DFT results

According to DFT (LDA), polar orthorhombic (Pca21) Hf0.5Zr0.5O2 with Ba on 6.25% of the cation sites and Ta on 12.5% of the cation sites (zero pressure, one Hf13Zr13Ta4Ba2O64 SQS) has a mean strain-clamped static permittivity, electronic plus ionic of 24.8, a static dielectric constant along the long a axis at fixed strain of 22.4, a static relative permittivity ε_r along the b axis at constant strain of 27.3 and a static dielectric constant parallel to the polarization axis c at constant strain of 24.6.
According to DFT (LDA), O-deficient, Sr-doped monoclinic HfO2 (P21/c), 3.12% of cation sites holding Sr and 1.56% of O sites empty for charge neutrality (Hf31SrO63 SQS supercell, one configuration, matched to the polar phase's (001) plane at +1% biaxial strain, own lowest-energy orientation) (remark: not checked against measurements) has a mean strain-clamped static permittivity, electronic plus ionic of 18.0, a strain-clamped static relative permittivity normal to the film, longest cell axis out of plane and unique twofold axis in plane of 15.0, a mean electronic dielectric constant of 4.95, a lowest principal static κ at fixed strain of 14.7, an intermediate principal low-frequency dielectric constant at constant strain, ionic plus electronic of 19.4 and a maximum principal static dielectric constant, strain-clamped of 19.9.
According to B3LYP-D4/C-PCM with 12 explicit outer waters, the aqueous [Ru(C7H6N2)(H2O)5]³⁺ ion (octahedral, doublet, ligand bound by 1 ring N, protonated at ring N; ligand, in any protonation state: benzimidazole) has an average Ru–N(ring) bond length of 2.009 Å, an average Ru–O_w bond distance of 2.076 Å, a number of solute–H···OH₂ hydrogen bonds to the outer waters of 11 and a number of solute–outer water hydrogen bonds with the solute as acceptor of 1.
At the rev-vdW-DF2 level, an adsorbed tungsten cluster of 2 atoms on single-layer MoSe2 (lowest-energy geometry found, no chemical reaction with the support) (remark: the same calculation in r2SCAN+rVV10 missed its lab check; rests on an intact structure that is metastable against reacting with the surface) shows an average adatom–adatom binding energy per atom of the cluster, isolated-adatom reference (positive = attractive) of 1.82 eV, a detachment energy of one atom to an isolated adatom of 3.64 eV, an E_f/atom, referenced to the bulk metal of 5.18 eV and a cohesive energy per atom of the adsorbed cluster, including its bonding to the surface, vs. free atoms (positive = bound) of 3.56 eV.
According to harmonic transition-state theory on rev-vdW-DF2, *Mo(C2H5)Cl3 → *Mo(C2H4)Cl3 + *H over Mo(110) (remark: this method missed its lab check on barriers) has a 300 °C reverse rate constant per site at unit coverages, log10(k/s⁻¹) of 1.1.
According to PBE0-D3(BJ)//ωB97X-D3(BJ), the CHFBr + Br⁻ channel of DEA to gaseous CHFBr2 (remark: not checked against measurements) has a minimum energy thermochemically required for the reaction at 0 K of -0.55 eV.
At the ωB97M-V/C-PCM//B3LYP-D4 level, Si-H cleavage by OH⁻(aq) in SiF3-H (3 additional explicit H₂O, etchant at 1 mol L⁻¹, alternative pathway (associative) rather than the lowest found) (remark: this method missed its lab check; rough, as a constrained structure stands in for a saddle) shows a Gibbs free energy barrier at 25 °C (largest rise from the reactants or any preceding minimum) of 109.5 kJ mol⁻¹.
At the transition-state theory on optB88-vdW//r2SCAN+rVV10 level, the reaction O-H* + AlMe3 → O-AlMe2* + CH4 (AlMe3 = trimethylaluminium) on methylated amorphous SiO2 with 2.8 × 10¹⁴ Si-CH3/cm² and 1.4 × 10¹⁴ OH/cm² (SiOCH model) (in-plane cell area 1.45 nm², pressure of the gas 10 Pa) (remark: not checked against measurements; one patch of a glass that a learned potential made; the slab may have a lower form) shows a −k_B d ln k_des/d(1/T) of the gaseous product at 250 °C of 0.06 eV and a log10 of the desorption rate constant of the gaseous product in s⁻¹ at 250 °C of 12.8.
At the LDA on r2SCAN+rVV10 geometries level, a (111) slab in vacuum with 5 cation layers cleaved from bulk cubic HfO2 (space group P-43m) (in-plane lattice relaxed, with areas as cut, bare, held to its symmetry) (remark: not checked against measurements) shows a parent-crystal ΔE vs. bulk monoclinic (P21/c) of 127.7 meV per cation.
At the ωB97X-D3(BJ) level, gaseous TeOCl⁺ (singlet, cation of: chlorooxotellurium) shows a zero-point vibrational energy of 0.105 eV.
At the r2SCAN + Boltzmann transport with a constant relaxation time level, tetragonal Ta2Se (No. 129) (r2SCAN-relaxed structure) (remark: this method missed its lab check on Hall coefficients for a constant mean free path; without dispersion, so weakly bound layers or chains may lie too far apart; the mean Hall coefficient's sign depends on the scattering that is assumed; so anisotropic that a polycrystal's value can lie far from the mean) shows a weak-field ordinary Hall coefficient at 295 K with the magnetic field along the a axis of 1.57 ×10⁻¹⁰ m³/C, a normal Hall coefficient at 295 K in a weak magnetic field parallel to c (negative for n-type conduction) of 4.99 ×10⁻¹⁰ m³/C and an orientation-averaged normal Hall coefficient at 295 K (low field, negative for n-type conduction) of 2.71 ×10⁻¹⁰ m³/C.
At the HSE06 on r2SCAN geometries level, an In atom (bonded to 6 O at 2.10 to 2.50 Å) in amorphous indium gallium zinc oxide with an atomic ratio of In:Ga:Zn = 1:4:1 (defect-free, melt-quenched sample 1) (remark: such values missed their lab check, which had only other elements; a learned potential made the glass) shows a C_Q (e²qQ/h) of ¹¹⁵In of -255 MHz.